Computed values

[EAM (force field)] Ni7PdAu6Al2 in C2: transverse speed of sound in a polycrystal = 1.713 km/s, elastic Debye temperature = 236.5 K
[DFT-r2SCAN] 3R graphite (C), substitutional lithium dopant (Li(C)), 1/64 substitution (remark: doubtful): theoretical gap between filled and empty levels = 0.132 eV